Simulation summary

BaSrTiSe4 [P21/m] | r²SCAN+rVV10 and r²SCAN | wavenumber of the most intense infrared band 376 1/cm | intensity of the strongest IR band 229 km/mol | total infrared intensity 1305 km/mol | max. polar LO freq. 391 1/cm
Co(SO4)2 [C2/m] | r²SCAN+U+rVV10 and HSE06 | wavenumber of the most intense infrared band 967 1/cm | intensity of the strongest IR band 3133 km/mol | total infrared intensity 8941 km/mol | max. polar LO freq. 1344 1/cm
CrHPO3·2H2O [P212121] | r²SCAN+U and HSE06 | wavenumber of the most intense infrared band 3109 1/cm | intensity of the strongest IR band 1639 km/mol | total infrared intensity 10923 km/mol | max. polar LO freq. 3643 1/cm
Se2F [P1] | r²SCAN+rVV10 and r²SCAN | wavenumber of the most intense infrared band 409 1/cm | intensity of the strongest IR band 435 km/mol | total infrared intensity 744 km/mol | max. polar LO freq. 491 1/cm
LiTa3O8 [C2/c] | r²SCAN | wavenumber of the most intense infrared band 594 1/cm | intensity of the strongest IR band 3176 km/mol | total infrared intensity 17691 km/mol | max. polar LO freq. 907 1/cm
Fe6OF11 [Cm] | r²SCAN+U and HSE06 | wavenumber of the most intense infrared band 431 1/cm | intensity of the strongest IR band 649 km/mol | total infrared intensity 5212 km/mol | max. polar LO freq. 740 1/cm
La2SF4 [R-3m] | r²SCAN | wavenumber of the most intense infrared band 181 1/cm | intensity of the strongest IR band 1048 km/mol | total infrared intensity 2872 km/mol | max. polar LO freq. 429 1/cm
BiPS4 [Ibca] | r²SCAN+rVV10 and r²SCAN | wavenumber of the most intense infrared band 547 1/cm | intensity of the strongest IR band 372 km/mol | total infrared intensity 3050 km/mol | max. polar LO freq. 579 1/cm
Ba3AgNb2O9 [C2/m] | r²SCAN and HSE06 | wavenumber of the most intense infrared band 523 1/cm | intensity of the strongest IR band 3311 km/mol | total infrared intensity 22403 km/mol | max. polar LO freq. 812 1/cm
Mg2TiO4 [Pbam] | r²SCAN | wavenumber of the most intense infrared band 33 1/cm | intensity of the strongest IR band 1772 km/mol | total infrared intensity 7597 km/mol | max. polar LO freq. 763 1/cm
GaAlO3 [Pna21] | r²SCAN | wavenumber of the most intense infrared band 458 1/cm | intensity of the strongest IR band 334 km/mol | total infrared intensity 3723 km/mol | max. polar LO freq. 852 1/cm
TaVO5 [P4/n] | r²SCAN | wavenumber of the most intense infrared band 750 1/cm | intensity of the strongest IR band 7076 km/mol | total infrared intensity 13573 km/mol | max. polar LO freq. 1028 1/cm
CaP2S6 [C2/c] | r²SCAN | wavenumber of the most intense infrared band 627 1/cm | intensity of the strongest IR band 670 km/mol | total infrared intensity 3835 km/mol | max. polar LO freq. 660 1/cm
chalcopyrite AgGaSe2 | r²SCAN+rVV10 and r²SCAN | wavenumber of the most intense infrared band 242 1/cm | intensity of the strongest IR band 354 km/mol | total infrared intensity 657 km/mol | max. polar LO freq. 268 1/cm
NaEr(SO4)2 [P21/m] | r²SCAN | wavenumber of the most intense infrared band 1089 1/cm | intensity of the strongest IR band 1566 km/mol | total infrared intensity 7140 km/mol | max. polar LO freq. 1314 1/cm
CuCo4GaS8 [F-43m] | r²SCAN | wavenumber of the most intense infrared band 335 1/cm | intensity of the strongest IR band 465 km/mol | total infrared intensity 751 km/mol | max. polar LO freq. 400 1/cm
AsO2 [Pnma] | r²SCAN+rVV10 and r²SCAN | wavenumber of the most intense infrared band 736 1/cm | intensity of the strongest IR band 592 km/mol | total infrared intensity 2112 km/mol | max. polar LO freq. 967 1/cm
K2Al2Sb2O7 [P-3m1] | r²SCAN | wavenumber of the most intense infrared band 741 1/cm | intensity of the strongest IR band 4119 km/mol | total infrared intensity 6973 km/mol | max. polar LO freq. 1021 1/cm
CuGa3As2Te2 [P-4m2] | r²SCAN+rVV10 and r²SCAN | wavenumber of the most intense infrared band 252 1/cm | intensity of the strongest IR band 655 km/mol | total infrared intensity 1178 km/mol | max. polar LO freq. 271 1/cm
LaInTeO6 [P312] | r²SCAN | wavenumber of the most intense infrared band 492 1/cm | intensity of the strongest IR band 1884 km/mol | total infrared intensity 6789 km/mol | max. polar LO freq. 706 1/cm
CuInSiTe4 [I-4] | r²SCAN+rVV10 and r²SCAN | wavenumber of the most intense infrared band 352 1/cm | intensity of the strongest IR band 438 km/mol | total infrared intensity 1051 km/mol | max. polar LO freq. 360 1/cm
CrTa2O5N [Pmn21] | r²SCAN+U and HSE06 | wavenumber of the most intense infrared band 227 1/cm | intensity of the strongest IR band 3736 km/mol | total infrared intensity 15220 km/mol | max. polar LO freq. 872 1/cm
CaCuSF [P4/nmm] | r²SCAN | wavenumber of the most intense infrared band 268 1/cm | intensity of the strongest IR band 443 km/mol | total infrared intensity 1381 km/mol | max. polar LO freq. 453 1/cm
Tb3Au3Sb4 [I-43d] | r²SCAN | wavenumber of the most intense infrared band 110 1/cm | intensity of the strongest IR band 414 km/mol | total infrared intensity 1019 km/mol | max. polar LO freq. 165 1/cm